{"compound": "DyY3V4O16", "space_group": "C222", "method": "r2SCAN shifted to the HSE06 gap", "refractive index at 589 nm (along a)": 2.20, "refractive index at 589 nm (along b)": 2.01, "refractive index at 589 nm (along c)": 2.01}
{"compound": "TlOCl (thallium oxychloride)", "space_group": "Pmmn", "method": "r2SCAN+rVV10 shifted to the HSE06 gap", "refractive index at 589 nm (along a)": 2.34, "refractive index at 589 nm (along b)": 2.31, "refractive index at 589 nm (along c)": 2.27}